* SrCl4 (P-1), (100) surface, 5.1 Å film: DFT-HSE06 ionization energy 8.52 eV
* Ag3InGa3 (P63/mmc): PET-OMat-S (machine-learned potential) E$_{form}$ 0.03 eV per atom
* CoZnSb (F$\bar{4}$3m, cubic), Sn substituting for Sb, site fraction 1/8: rMS-RPBEl (remark: doubtful: it includes the strain energy of another functional's geometry) substitutional energy 0.25 eV
* Ir$_{3}$Ni$_{5}$Si$_{8}$ (Cm, monoclinic), neutral Si-site vacancy (site 5 of 6), 32-atom supercell, referenced to the pure elements: DFT (LDA) (remark: doubtful: it includes the strain energy of another functional's geometry) E$_{f}$ 3.37 eV